DFT results

At the GGA-PBEsol level, triclinic BaHSb in No. 1 (under biaxial strain of +1.5% in the (010) plane) (remark: doubtful: the gap is so narrow that the bands may be inverted) shows an electron effective mass m* of 0.22 m0. According to MACE-MPA-0+D3(BJ) (machine-learned potential), Ga2TeSe in P3m1 (P3m1 order with 33% unlike pairs) has a V/N of 27 Å^3/atom.